DFT results

* ZrLa<sub>3</sub>Sb<sub>5</sub> (P6<sub>3</sub>/mcm, hexagonal): r2SCAN+rVV10 compression modulus 66 GPa
* ZnMgO<sub>2</sub> (P3m1, trigonal): phonons at Γ and the response to a field (r2SCAN) static dielectric constant ε<sub>s</sub> (AMSET input) 7.2, effective polar phonon energy 77 meV
* Sn<sub>4</sub>Ni<sub>3</sub> (C2/m, monoclinic): DFT-r2SCAN r2SCAN product λ⟨ω²⟩ of EPC constant and mean square phonon frequency 71 meV², logarithmically averaged phonon energy ħω_log 14.3 meV
* Cd<sub>2</sub>Ag<sub>3</sub>Ba(30-31) (P6/mmm, hexagonal): DFT-r2SCAN surface energy 0.69 J/m^2
* Zr3Al3C5 (P63/mmc): DFT-r2SCAN lowest plasma energy E<sub>p</sub> over electric-field directions 0.53 eV, principal plasma energy ratio ħω_p,mid/ħω_p,max 1, α<sub>sol</sub> (flat surface) 59 %, light transmittance τ<sub>v</sub> of a layer of thickness 200 nm under daylight illumination 1 %, plasmonic quality factor −ε<sub>1</sub>/ε<sub>2</sub> at 555 nm 0.00, reflectance at 555 nm 26 %
* Y3SiSe2 (Immm): DFT-r2SCAN theoretical density 5.12 g/cc, ΔE vs. competing phases -8 meV/atom, crystal binding energy relative to isolated atoms 5.43 eV/atom, N(E<sub>F</sub>) 0.28 per eV per atom
* Mg3CdS4 (P-43m), (331) surface: r2SCAN+rVV10 surface energy 0.90 J/m^2
* TiGeO4 (Cmmm): DFT-HSE06 formation energy -2.43 eV/atom